Simulation summary

S at the Σ9 symmetric tilt GB in bcc W with boundary plane (114) and tilt axis [11̄0], interstitial segregant, 2.35 atoms/nm² of boundary | PBEsol with spin–orbit coupling + Landauer transport (remark: the same calculation in r2SCAN missed its lab check on pure metals' clean boundaries; may not be converged) | Δγ_GB (specific resistance change from the clean GB) 0.21 fΩ m² | Sharvin-corrected specific resistance 1.81 fΩ m² | mean electron reflectivity 59.4 % | Landauer conductance per unit area 0.3281 ×10¹⁵ S/m²